Relaxed structures from a DFT study of a vacancy of Se next to a vacancy of Se in ZnSe (F-43m)

They can include metastable forms and reference structures, such as a clean host or a free molecule. Learned potentials proposed many of the starting structures, and made any amorphous part.

A periodic cell (Se126Zn128, charge +4), relaxed in HSE06:
254
Lattice="-11.4021 11.4021 11.4021 11.4021 -11.4021 11.4021 11.4021 11.4021 -11.4021" pbc="T T T"
Zn 11.401 8.552 -8.551
Se 9.98 7.13 -7.126
Se 12.826 9.974 -7.129
Se 9.973 12.79 -7.122
Se 7.09 15.645 -7.087
Zn 11.401 5.72 -5.7
Zn 14.242 8.545 -5.711
Zn 8.557 8.554 -5.706
Zn 5.712 11.396 -5.712
Zn 11.413 11.371 -5.685
Zn 8.567 14.187 -5.707
Se 9.99 4.294 -4.26
Se 15.677 4.281 -4.271
Se 7.14 7.12 -4.289
Se 12.825 7.131 -4.276
Se 4.292 9.966 -4.291
Se 9.973 9.973 -4.272
Se 7.125 12.825 -4.273
Zn 14.235 5.698 -2.863
Zn 11.395 8.548 -2.851
Zn 5.739 8.557 -2.879
Zn 8.555 11.394 -2.85
Zn 5.707 14.257 -2.855
Zn 5.689 2.861 -2.84
Zn 11.403 2.872 -2.829
Zn 8.553 5.716 -2.841
Se 4.322 7.101 -1.467
Se 1.454 9.945 -1.454
Se 9.99 1.441 -1.407
Se 15.677 1.43 -1.42
Se 7.139 4.267 -1.434
Se 12.83 4.284 -1.417
Se 9.976 7.13 -1.422
Se 15.663 7.138 -1.437
Se 7.127 9.975 -1.425
Se 12.817 9.981 -1.43
Se 4.275 12.83 -1.427
Se 9.965 12.814 -1.412
Se 7.124 15.675 -1.422
Se 4.256 18.515 -1.407
Se 1.423 21.374 -1.424
Zn 0.37 11.772 -0.369
Zn 19.924 2.771 -0.056
Zn 17.012 5.651 -0.05
Zn 2.982 8.563 -0.086
Zn 5.69 0.004 0.014
Zn 11.401 0.001 0.019
Zn 2.854 2.828 -0.003
Zn 14.235 2.838 -0.003
Zn 8.553 2.86 0.016
Zn 5.74 5.693 -0.008
Zn 11.388 5.701 0
Zn 14.209 8.539 -0.015
Zn 8.56 8.555 0
Zn 5.729 11.422 -0.019
Zn 11.398 11.393 0.01
Zn 2.901 14.309 -0.013
Zn 2.84 19.96 0.011
Zn -0.001 22.786 0
Se 1.528 6.975 1.274
Se 9.98 -1.425 1.43
Se 15.677 -1.425 1.429
Se 1.432 1.414 1.422
Se 7.14 1.412 1.42
Se 12.825 1.425 1.431
Se 18.518 1.418 1.429
Se -1.414 4.207 1.413
Se 4.322 4.234 1.401
Se 9.976 4.279 1.43
Se 15.663 4.263 1.438
Se 7.134 7.123 1.423
Se 12.814 7.125 1.425
Se 4.288 9.973 1.43
Se 9.974 9.975 1.427
Se 7.128 12.828 1.428
Se 4.292 15.694 1.437
Se 1.424 18.531 1.429
Se -1.422 21.375 1.425
Se 1.454 12.857 1.458
Zn 14.242 -0.01 2.844
Zn 19.941 -0.031 2.836
Zn 11.395 2.85 2.847
Zn 14.209 5.685 2.839
Zn 8.56 11.403 2.848
Zn 2.982 11.489 2.84
Zn 0.007 14.346 2.824
Zn 5.739 14.282 2.845
Zn 2.856 17.122 2.848
Zn 5.696 -2.85 2.851
Zn 11.401 -2.85 2.851
Zn 17.098 -2.851 2.851
Zn 2.856 -0.019 2.853
Zn 8.557 -0.005 2.853
Zn 0.007 2.757 2.878
Zn 5.739 2.822 2.857
Zn 17.052 2.794 2.85
Zn 2.982 5.615 2.862
Zn 8.56 5.7 2.854
Zn 1.145 8.551 2.851
Zn 5.752 8.552 2.851
Zn 11.39 8.552 2.851
Zn -2.863 17.134 2.866
Se 1.454 4.247 4.244
Se 4.275 -4.272 4.277
Se 7.126 -1.428 4.27
Se 12.826 -1.428 4.274
Se 18.528 -1.432 4.274
Se 4.292 1.41 4.265
Se 9.973 1.429 4.272
Se 15.658 1.407 4.29
Se 7.127 4.276 4.274
Se 12.817 4.27 4.28
Se 4.288 7.13 4.272
Se 9.974 7.128 4.275
Se 15.635 7.122 4.281
Se 7.134 9.98 4.279
Se 12.814 9.978 4.277
Se 9.976 12.824 4.272
Se -1.414 12.896 4.289
Se 4.322 12.869 4.301
Se 1.432 15.689 4.28
Se 1.528 10.128 4.428
Zn 17.092 -5.688 5.705
Zn 8.539 -2.865 5.671
Zn 14.258 -2.848 5.683
Zn 5.712 -0.012 5.696
Zn 11.413 0.016 5.67
Zn 2.901 2.795 5.715
Zn 8.555 2.851 5.693
Zn 14.242 2.853 5.697
Zn 5.729 5.681 5.721
Zn 11.398 5.71 5.692
Zn 17.033 5.708 5.694
Zn 8.56 8.548 5.702
Zn 14.209 8.564 5.717
Zn 5.74 11.41 5.71
Zn 11.389 11.402 5.702
Zn 8.553 14.243 5.686
Zn 2.854 14.275 5.705
Zn 5.69 17.1 5.688
Zn 2.982 8.541 5.788
Zn -0.113 11.511 5.81
Zn -2.88 14.332 5.758
Zn 0.37 5.332 6.071
Zn -3.217 8.904 6.104
Se 7.116 -4.272 7.119
Se 12.834 -4.279 7.116
Se 4.256 -1.411 7.109
Se 9.973 -1.422 7.089
Se 1.42 1.428 7.125
Se 7.124 1.428 7.124
Se 12.823 1.424 7.13
Se -1.453 4.253 7.15
Se 4.275 4.273 7.129
Se 9.965 4.289 7.114
Se 15.67 4.272 7.131
Se 7.128 7.128 7.127
Se 12.817 7.122 7.132
Se -7.141 9.965 7.139
Se 9.976 9.973 7.124
Se -4.278 12.826 7.126
Se 1.43 12.838 7.138
Se 7.139 12.837 7.136
Se -4.312 7.087 7.16
Se 1.454 7.158 7.156
Se -1.414 9.989 7.195
Se 4.322 10.002 7.169
Zn 8.522 -5.758 8.473
Zn 14.256 -5.704 8.53
Zn 5.65 -2.851 8.495
Zn 11.409 -2.824 8.458
Zn 8.567 -0.006 8.487
Zn 14.303 0.013 8.496
Zn 11.405 2.896 8.506
Zn 14.242 5.706 8.549
Zn 8.553 11.387 8.543
Zn 5.689 14.242 8.542
Zn 2.84 -0.005 8.555
Zn 0.003 2.805 8.598
Zn 5.707 2.846 8.557
Zn -2.835 5.707 8.618
Zn 2.901 5.688 8.608
Zn 8.555 5.709 8.552
Zn 0.007 8.525 8.646
Zn 5.739 8.546 8.581
Zn -5.752 8.553 8.609
Zn 11.395 8.555 8.552
Zn 2.854 11.405 8.574
Zn -2.88 11.459 8.631
Se 9.988 -4.288 9.909
Se 7.09 -1.386 9.945
Se 7.124 -7.125 9.978
Se 12.832 -7.137 9.966
Se 4.268 1.429 9.973
Se 9.949 1.449 9.954
Se 1.42 4.277 9.974
Se 7.124 4.279 9.975
Se 12.823 4.273 9.979
Se -1.429 7.123 10.015
Se 4.292 7.137 9.993
Se 9.973 7.13 9.974
Se -4.286 9.973 9.985
Se 1.431 9.98 9.988
Se 7.14 9.983 9.991
Se -7.127 12.823 9.973
Se 9.99 12.809 9.962
Zn 8.185 -3.203 11
Zn 11.289 -5.81 11.294
Zn 5.63 -0.007 11.41
Zn 2.84 2.848 11.407
Zn -2.847 2.851 11.411
Zn 8.567 2.916 11.409
Zn -5.69 5.713 11.409
Zn 0.011 5.685 11.434
Zn 5.712 5.707 11.414
Zn 11.413 5.732 11.387
Zn 2.856 8.549 11.421
Zn 8.557 8.549 11.408
Zn -2.863 8.566 11.434
Zn 5.69 11.389 11.399
Se 7.077 -4.263 12.84
Se 4.232 -1.421 12.823
Se 1.415 1.431 12.824
Se 7.09 1.458 12.789
Se -1.429 4.272 12.832
Se 4.256 4.294 12.814
Se 9.973 4.313 12.824
Se -4.276 7.129 12.834
Se 1.424 7.13 12.83
Se 7.126 7.133 12.83
Se -7.127 9.973 12.827
Zn 8.185 -6.103 13.901
Zn 5.565 -2.85 14.253
Zn 2.807 0.016 14.265
Zn -0.007 2.851 14.257
Zn 5.65 2.908 14.254
Zn -2.845 5.706 14.251
Zn 2.84 5.711 14.26
Zn 8.185 0.402 14.605
Se 7.077 -1.438 15.666
Se 4.261 1.438 15.666
Se -4.262 4.29 15.685
Se 1.423 4.276 15.673
Se 7.116 4.283 15.675
Se -1.422 7.126 15.674
Se 4.275 7.126 15.675
Zn 2.832 2.863 17.107
Zn -0.001 5.7 17.085
Zn 5.61 0.051 17.154
Se 1.428 1.417 18.521
Se -1.412 4.26 18.511
Se 4.275 4.271 18.524
Zn 0.001 2.829 19.933
Zn 2.832 0.003 19.967

A periodic cell (Se126Zn128, charge +2), relaxed in r2SCAN:
254
Lattice="-11.3332 11.3332 11.3332 11.3332 -11.3332 11.3332 11.3332 11.3332 -11.3332" pbc="T T T"
Se 9.919 7.087 -7.082
Se 7.084 9.912 -7.084
Se 9.921 12.715 -7.086
Se 7.069 15.56 -7.053
Zn 5.668 5.676 -5.664
Zn 11.34 5.677 -5.67
Zn 8.5 8.496 -5.664
Zn 5.667 11.317 -5.663
Zn 11.348 11.306 -5.652
Zn 8.518 14.098 -5.673
Se 9.927 4.27 -4.236
Se 15.59 4.255 -4.248
Se 7.082 7.086 -4.247
Se 12.755 7.089 -4.248
Se 4.251 9.914 -4.247
Se 9.915 9.912 -4.245
Se 7.084 12.744 -4.247
Se 4.254 15.582 -4.248
Zn 5.665 2.843 -2.828
Zn 11.341 2.841 -2.833
Zn 2.846 5.671 -2.838
Zn 8.494 5.679 -2.822
Zn 14.163 5.663 -2.843
Zn 5.663 8.5 -2.827
Zn 11.331 8.495 -2.831
Zn 2.837 11.334 -2.829
Zn 8.495 11.317 -2.825
Zn 5.67 14.161 -2.827
Se 4.253 1.422 -1.416
Se 9.931 1.439 -1.395
Se 1.422 4.254 -1.421
Se 7.081 4.253 -1.413
Se 12.756 4.255 -1.415
Se 4.248 7.08 -1.412
Se 9.917 7.087 -1.412
Se 1.418 9.935 -1.411
Se 7.077 9.914 -1.409
Se 9.907 12.734 -1.4
Se 4.256 12.753 -1.419
Se 1.415 15.576 -1.412
Se 4.24 18.403 -1.404
Zn 5.665 0.012 0.008
Zn 11.341 0.004 0.012
Zn 2.842 2.845 0
Zn 8.494 2.85 0.014
Zn 14.166 2.828 -0.009
Zn 19.84 2.784 -0.047
Zn 16.964 5.647 -0.04
Zn 0.071 5.715 -0.01
Zn 5.664 5.67 0.004
Zn 11.325 5.663 -0.003
Zn 2.812 8.478 -0.011
Zn 8.496 8.499 0.004
Zn 14.142 8.491 -0.008
Zn 5.652 11.325 0.008
Zn 11.33 11.319 0.015
Zn 2.837 14.163 -0.001
Zn 8.495 14.158 0.017
Zn 0.008 22.655 -0.004
Zn -0.109 11.123 0.211
Se 9.918 -1.404 1.423
Se 15.589 -1.413 1.417
Se 1.427 1.412 1.411
Se 7.073 1.432 1.42
Se 12.758 1.423 1.42
Se 18.421 1.416 1.411
Se -1.358 4.214 1.368
Se 4.218 4.284 1.426
Se 9.917 4.257 1.423
Se 15.592 4.251 1.421
Se 7.082 7.083 1.419
Se 12.743 7.081 1.417
Se 4.222 9.917 1.416
Se 9.915 9.908 1.426
Se 1.419 12.744 1.398
Se 7.077 12.742 1.42
Se -1.412 15.596 1.412
Se 4.252 15.58 1.419
Se 1.419 18.417 1.418
Se 1.297 7.193 1.463
Zn 0.003 9.395 1.939
Zn 5.669 -2.829 2.836
Zn 11.333 -2.83 2.836
Zn 2.841 -0.009 2.833
Zn 8.496 0.017 2.835
Zn 14.162 -0.008 2.831
Zn 19.825 -0.028 2.817
Zn 0.001 2.772 2.848
Zn 11.33 2.835 2.832
Zn 16.966 2.785 2.829
Zn 5.655 2.86 2.83
Zn 8.497 5.672 2.838
Zn 14.139 5.653 2.823
Zn 2.809 5.773 2.792
Zn 5.667 8.522 2.812
Zn 11.321 8.489 2.845
Zn 8.496 11.33 2.835
Zn 0.06 14.207 2.779
Zn 5.664 14.161 2.834
Zn -2.826 17.012 2.831
Zn 2.843 17.006 2.831
Zn -0.001 19.83 2.83
Zn 2.812 11.345 2.855
Zn -3.004 11.629 3.062
Se 1.297 9.871 4.14
Se 1.421 -1.42 4.247
Se 7.089 -1.414 4.247
Se 12.752 -1.418 4.25
Se 4.266 1.409 4.243
Se 9.916 1.424 4.25
Se 1.441 4.242 4.207
Se 4.253 7.096 4.237
Se 15.561 7.085 4.248
Se 9.917 12.745 4.247
Se -4.245 15.589 4.247
Se 7.082 15.58 4.248
Se 4.256 -4.246 4.25
Se 15.574 1.405 4.264
Se 12.748 4.247 4.256
Se 7.082 4.252 4.255
Se 9.919 7.068 4.266
Se 7.082 9.914 4.25
Se 12.743 9.916 4.252
Se 4.248 12.746 4.254
Se -1.362 12.815 4.272
Se 1.429 15.595 4.255
Zn 2.809 8.541 5.561
Zn 0.071 11.343 5.619
Zn 2.837 -2.837 5.662
Zn 8.507 -2.831 5.655
Zn 14.176 -2.831 5.661
Zn 5.687 -0.001 5.668
Zn 11.339 0.01 5.656
Zn 2.87 2.807 5.661
Zn 8.506 2.839 5.671
Zn 14.155 2.83 5.674
Zn 11.323 5.644 5.69
Zn 5.668 5.671 5.662
Zn 16.948 5.676 5.658
Zn 8.497 8.495 5.662
Zn 14.139 8.51 5.681
Zn 5.664 11.33 5.663
Zn 11.325 11.336 5.67
Zn -2.832 14.216 5.696
Zn 2.846 14.172 5.662
Zn 8.494 14.156 5.655
Zn 0.354 5.317 6.016
Zn -3.143 8.854 6.058
Se 4.218 9.907 7.049
Se 12.762 -4.255 7.072
Se 7.088 -4.247 7.077
Se 4.25 -1.407 7.077
Se 9.921 -1.411 7.07
Se 1.419 1.422 7.08
Se 7.096 1.414 7.094
Se 12.748 1.412 7.091
Se -1.447 4.226 7.108
Se 9.927 4.213 7.121
Se 4.251 4.251 7.083
Se -4.264 7.054 7.107
Se 1.441 7.127 7.091
Se 7.082 7.079 7.081
Se 12.748 7.077 7.087
Se -7.075 9.912 7.082
Se 9.917 9.91 7.077
Se -1.358 9.965 7.12
Se 7.082 12.747 7.081
Se -4.238 12.752 7.081
Se 1.422 12.755 7.08
Se -7.077 15.582 7.079
Zn 8.501 -5.696 8.451
Zn 5.655 -2.834 8.469
Zn 11.393 -2.779 8.46
Zn 2.834 -0.001 8.502
Zn 8.551 0.027 8.493
Zn 0.005 2.791 8.543
Zn 5.68 2.834 8.499
Zn 2.871 5.673 8.527
Zn 8.506 5.662 8.494
Zn 14.155 5.659 8.503
Zn -5.7 8.504 8.549
Zn 5.655 8.504 8.473
Zn 11.33 8.501 8.499
Zn -8.5 11.342 8.506
Zn 2.842 11.334 8.488
Zn 8.494 11.319 8.484
Zn -2.826 11.381 8.549
Zn 5.665 14.161 8.49
Zn 11.335 2.776 8.558
Zn -2.815 5.674 8.568
Zn 0.001 8.485 8.562
Se 7.095 -7.08 9.915
Se 9.972 -4.271 9.852
Se 4.25 -4.238 9.911
Se 1.415 -1.413 9.915
Se 7.08 -1.389 9.905
Se 4.256 1.417 9.917
Se -4.249 4.248 9.923
Se 7.096 4.239 9.919
Se 1.419 4.253 9.911
Se 4.266 7.091 9.925
Se 9.916 7.084 9.909
Se -9.909 9.913 9.91
Se -4.245 9.923 9.918
Se 1.427 9.923 9.921
Se 7.073 9.913 9.901
Se 4.253 12.75 9.911
Se 9.931 12.729 9.895
Se 9.956 1.315 10.019
Se -1.412 7.087 9.952
Zn 8.329 -3.062 11.038
Zn 5.634 -0.009 11.342
Zn 2.834 2.831 11.335
Zn 8.551 2.841 11.307
Zn -5.666 5.664 11.35
Zn 5.687 5.665 11.334
Zn 11.339 5.678 11.324
Zn -8.504 8.503 11.341
Zn 2.841 8.501 11.342
Zn 8.496 8.499 11.317
Zn 5.665 11.325 11.322
Zn 0.014 5.653 11.36
Zn -2.841 8.517 11.362
Se 1.415 1.419 12.747
Se 7.08 1.428 12.722
Se 4.25 4.256 12.741
Se 7.089 7.087 12.747
Se -7.078 9.916 12.747
Se 9.918 9.91 12.738
Se 7.096 -4.215 12.759
Se 4.231 -1.417 12.751
Se -1.418 4.245 12.754
Se -4.249 7.084 12.755
Se 1.421 7.087 12.754
Zn 8.19 -6.057 13.812
Zn 5.589 -2.834 14.168
Zn 2.809 0.009 14.176
Zn -0.002 2.831 14.172
Zn 5.655 2.865 14.168
Zn -2.834 5.664 14.171
Zn 2.837 5.671 14.171
Zn 5.669 8.497 14.163
Se 7.096 -1.425 15.549
Se 4.25 1.423 15.572
Se 1.422 4.248 15.578
Se -1.414 7.082 15.58
Se 4.256 7.083 15.579
Zn 5.631 0.04 17.019
Zn 2.83 2.843 17.004
Zn -5.665 5.665 16.991
Zn 0.007 5.67 16.99
Se 1.423 1.415 18.412
Se -1.406 4.236 18.397
Zn 0.008 2.834 19.826

A periodic cell (Se126Zn128, charge +2), relaxed in HSE06:
254
Lattice="-11.4021 11.4021 11.4021 11.4021 -11.4021 11.4021 11.4021 11.4021 -11.4021" pbc="T T T"
Se 9.973 7.127 -7.12
Se 7.126 9.969 -7.125
Se 12.825 9.974 -7.131
Se 9.978 12.793 -7.123
Se 7.107 15.655 -7.094
Zn 11.396 5.702 -5.695
Zn 8.545 8.543 -5.691
Zn 14.245 8.545 -5.708
Zn 5.704 11.387 -5.702
Zn 11.417 11.376 -5.68
Zn 8.567 14.189 -5.705
Se 4.277 4.278 -4.274
Se 15.681 4.282 -4.273
Se 7.112 7.124 -4.268
Se 12.824 7.13 -4.276
Se 9.974 9.971 -4.268
Se 7.123 12.821 -4.271
Se 4.277 15.678 -4.276
Zn 14.241 5.698 -2.861
Zn 5.699 2.856 -2.847
Zn 11.396 2.87 -2.84
Zn 2.854 5.704 -2.847
Zn 8.543 5.7 -2.849
Zn 5.685 8.543 -2.834
Zn 11.401 8.547 -2.843
Zn 8.548 11.385 -2.843
Zn 5.701 14.251 -2.849
Se 4.268 1.44 -1.419
Se 9.981 1.449 -1.399
Se 15.681 1.425 -1.423
Se 1.411 4.304 -1.41
Se 7.109 4.287 -1.417
Se 12.829 4.286 -1.418
Se 4.234 7.143 -1.398
Se 9.972 7.126 -1.426
Se 7.115 9.972 -1.421
Se 4.271 12.827 -1.428
Se 9.967 12.808 -1.407
Se 7.123 15.671 -1.415
Se 4.263 18.52 -1.412
Zn 0.239 11.671 -0.24
Zn 19.959 2.8 -0.054
Zn 5.692 0.017 0.007
Zn 11.401 0.004 0.011
Zn 14.243 2.843 -0.009
Zn 2.847 2.875 0.002
Zn 8.535 2.872 0.013
Zn 5.676 5.711 0.005
Zn 11.395 5.709 0.001
Zn 17.044 5.67 -0.046
Zn 0.06 5.784 0.024
Zn 8.548 8.548 0.001
Zn 5.694 11.396 0.002
Zn 11.406 11.389 0.015
Zn 8.549 14.242 0.017
Zn 2.875 14.281 -0.007
Zn 2.838 19.958 0.007
Zn 0.007 22.793 -0.007
Zn 2.802 8.521 0.071
Se 9.976 -1.418 1.434
Se 15.684 -1.426 1.426
Se 1.425 1.427 1.419
Se 12.829 1.429 1.429
Se 18.535 1.426 1.421
Se 7.1 1.454 1.431
Se -1.376 4.241 1.378
Se 4.2 4.347 1.444
Se 9.973 4.289 1.428
Se 15.676 4.27 1.431
Se 7.116 7.13 1.423
Se 12.827 7.135 1.424
Se 4.258 9.978 1.429
Se 9.973 9.971 1.428
Se 7.117 12.819 1.429
Se 4.278 15.683 1.434
Se 1.418 18.529 1.425
Se 1.188 7.346 1.525
Se 1.447 12.852 1.459
Zn -0.384 9.527 2.348
Zn -2.421 11.12 2.691
Zn 5.692 -2.849 2.847
Zn 2.846 -0.007 2.845
Zn 8.538 0.019 2.842
Zn 14.249 -0.009 2.84
Zn 19.946 -0.029 2.837
Zn 17.068 2.802 2.846
Zn 5.662 2.9 2.837
Zn 11.397 2.86 2.842
Zn 8.545 5.712 2.848
Zn 14.231 5.699 2.839
Zn 2.752 5.863 2.802
Zn 5.706 8.565 2.843
Zn -0.009 2.792 2.869
Zn 11.398 8.556 2.856
Zn 2.86 11.373 2.898
Zn 8.549 11.396 2.852
Zn 5.699 14.245 2.853
Zn -0.021 14.284 2.875
Zn -2.847 17.108 2.854
Zn 2.843 17.111 2.852
Zn -0.01 19.949 2.852
Se 1.435 4.277 4.235
Se -4.194 9.997 4.205
Se 1.334 9.967 4.228
Se 4.273 -4.274 4.273
Se 7.123 -1.421 4.263
Se 12.83 -1.431 4.266
Se 4.278 1.425 4.258
Se 9.97 1.438 4.265
Se 15.667 1.41 4.285
Se 7.11 4.289 4.268
Se 12.826 4.28 4.274
Se 4.258 7.143 4.26
Se 9.973 7.131 4.274
Se 15.659 7.132 4.277
Se 7.121 9.978 4.28
Se -1.418 12.814 4.257
Se 4.268 12.83 4.285
Se 9.978 12.82 4.272
Se -4.262 15.665 4.269
Se 1.428 15.685 4.283
Se 7.124 15.672 4.273
Zn 2.835 8.58 5.635
Zn 8.544 -2.861 5.665
Zn 14.257 -2.86 5.684
Zn 5.706 0.002 5.687
Zn 11.411 0.016 5.665
Zn 2.883 2.828 5.694
Zn 8.542 2.861 5.684
Zn 14.248 2.856 5.694
Zn 5.689 5.708 5.694
Zn 11.399 5.713 5.693
Zn 17.054 5.722 5.698
Zn 8.546 8.549 5.7
Zn 5.694 11.399 5.703
Zn 0.054 11.472 5.675
Zn -2.845 14.244 5.691
Zn 8.546 14.238 5.687
Zn 2.85 14.261 5.71
Zn -5.695 17.093 5.697
Zn 5.695 17.097 5.687
Zn 0.347 5.35 6.062
Zn -3.187 8.903 6.064
Se 7.127 -4.276 7.111
Se 12.83 -4.278 7.118
Se 4.267 -1.414 7.11
Se 9.975 -1.42 7.08
Se 15.676 -1.437 7.121
Se 1.433 1.431 7.129
Se 7.123 1.431 7.118
Se 12.824 1.427 7.118
Se 4.272 4.277 7.128
Se 9.965 4.287 7.111
Se 7.115 7.123 7.123
Se 12.827 7.128 7.126
Se -7.096 9.984 7.111
Se 4.247 9.971 7.11
Se 9.978 9.972 7.119
Se -4.266 12.825 7.129
Se 7.123 12.824 7.124
Se -1.432 15.674 7.125
Se -1.456 4.245 7.164
Se -4.291 7.096 7.164
Se 1.444 7.162 7.153
Se -1.381 10.018 7.155
Se 1.434 12.847 7.154
Zn 11.413 -8.544 8.549
Zn 8.543 -5.741 8.493
Zn 5.676 -2.853 8.504
Zn 11.4 -2.821 8.483
Zn 8.569 -0.006 8.492
Zn 14.271 0.006 8.523
Zn 11.405 2.882 8.514
Zn 14.245 5.705 8.549
Zn 5.691 8.553 8.537
Zn -8.54 11.411 8.546
Zn 8.546 11.387 8.535
Zn 5.694 14.243 8.541
Zn 2.863 0 8.565
Zn 0.011 2.803 8.605
Zn 5.705 2.85 8.56
Zn -2.835 5.709 8.627
Zn 2.889 5.702 8.592
Zn 8.544 5.702 8.554
Zn -0.018 8.547 8.612
Zn -5.739 8.563 8.599
Zn 11.398 8.555 8.551
Zn -2.844 11.443 8.596
Zn 2.853 11.401 8.556
Se 10.005 -4.296 9.919
Se 7.114 -1.401 9.945
Se 9.951 1.445 9.947
Se 7.131 -7.126 9.972
Se 4.271 -4.263 9.963
Se 1.429 -1.423 9.978
Se 12.826 -1.44 9.964
Se 4.303 1.412 9.994
Se 1.438 4.268 9.984
Se 7.136 4.259 9.987
Se 12.823 4.274 9.973
Se -1.42 7.125 10.02
Se 4.294 7.127 9.995
Se 9.974 7.127 9.969
Se -4.276 9.985 9.984
Se 1.428 9.977 9.988
Se 7.12 9.974 9.966
Se 9.992 12.808 9.951
Zn 8.3 -3.124 11.088
Zn 2.846 -2.846 11.404
Zn 2.875 2.841 11.416
Zn 8.534 2.842 11.444
Zn -5.7 5.704 11.414
Zn 0.021 5.682 11.432
Zn 5.715 5.685 11.416
Zn 11.398 5.71 11.396
Zn 2.854 8.546 11.414
Zn 8.545 8.548 11.392
Zn -2.863 8.567 11.43
Zn 5.7 11.394 11.395
Zn 5.732 0.026 11.453
Se 7.096 -4.264 12.837
Se 4.289 -1.426 12.83
Se 1.433 1.421 12.827
Se 4.336 4.221 12.841
Se -1.423 4.264 12.832
Se 9.978 4.281 12.824
Se -4.278 7.125 12.834
Se 1.449 7.107 12.838
Se 7.132 7.125 12.827
Se -7.13 9.979 12.822
Se 9.977 9.972 12.816
Se 7.296 1.272 12.877
Zn 8.228 -6.095 13.892
Zn 5.805 2.767 14.237
Zn 2.89 5.665 14.248
Zn 0.006 8.542 14.245
Zn 5.657 -2.815 14.313
Zn 2.849 0 14.256
Zn 0.006 2.84 14.257
Zn -2.851 5.692 14.251
Zn 5.703 8.543 14.25
Se 1.427 -1.42 15.68
Se 4.298 1.42 15.66
Se 1.44 4.265 15.671
Se -1.421 7.117 15.667
Se 4.285 7.115 15.673
Zn 2.836 -2.831 17.121
Zn 0 0.005 17.107
Zn 5.723 0.025 17.075
Zn 2.867 2.849 17.098
Zn 0.011 5.696 17.084
Se 1.437 1.431 18.525
Se -1.414 4.26 18.505
Se 1.435 -1.424 21.367
